Computed values

Compound, System, Functional, Remark, Result
gaseous W2(O2CCF3)4 in the saturated vapor over solid W2(O2CCF3)4, "molecules joined by long bonds, space group P-1, 1 formula unit per primitive cell, hypothetical packing copied from the Mo analogue", r2SCAN-D4//rev-vdW-DF2, "the same calculation in rev-vdW-DF2 missed its lab check on differences between like compounds; melting and decomposition are ignored; this method overstates metal-organics' vapor pressures, on average over tenfold; a very soft mode may overstate the entropy and pressure", mole fraction (at the temperature where the vapor pressure is 1 Torr) 1
(101)-oriented alpha-cristobalite SiO2 with 4.9 Q3 Si-OH surface sites per nm², "band of the symmetric Si-Cl stretch of Cl bonded to Si (mixed with the motion of the slab's own bonds; skeletal bend at Si bonded to three Cl and O; one mode per cell) at the reacting site after the step O-H* + Si(nPr)Cl3 → O-SiCl3* + C3H8, 1.6 nm² cell", rev-vdW-DF2, the product may have lower forms, mean length of the stretching bonds 2.039 Å
Si–N bond cleavage by F⁻ in the silicon nitride cluster model Si(OH)2F-NHSiH3 in aqueous solution, "3 further explicit waters, etchant at 1 mol/L, associative path", ωB97M-V/SMD//B3LYP-D4, this method missed its lab check; the change with temperature is unreliable; ωB97M-V's Si-N barriers are far below those from measured etch rates, "Gibbs energy barrier at 80 °C (largest rise from the reactants or any minimum reached first) 71.1 kJ/mol; log10 of the Eyring rate per bond in s⁻¹ (80 °C, 1 mol/L of etchant) 2.4"
a-In–Ga–Zn–O with cation ratio In:Ga:Zn = 2:1:3, "O atom (bonded to 2 In, 1 Ga and 1 Zn; 3.79 Å from the defect) at an O vacancy holding one H (charge -1; as H on metal; the missing O was bonded to 1 In and 2 Zn; nearest metals Zn at 1.9 Å, Zn at 2.2 Å, In at 2.4 Å, In at 2.8 Å and Zn at 3.1 Å)", LAK on r2SCAN geometries, "such values missed their lab check; a learned potential made the glass; it may ionize in a larger cell; metals trap two of the electrons, and in HSE06 such forms are almost never as stable as charge +1", quadrupole coupling C_Q of ¹⁷O 3.21 MHz